* Ba3Co4Si16 [I4/mmm]: r²SCAN resistivity–mean free path product along the worst axis 21.8 ×10⁻¹⁶ Ω m²
* Ba2MgBi2 [Ibam]: HSE computed minimum direct energy gap 1.06 eV, computed band gap with SOC 0.50 eV, computed lowest direct bandgap including spin-orbit interaction 0.72 eV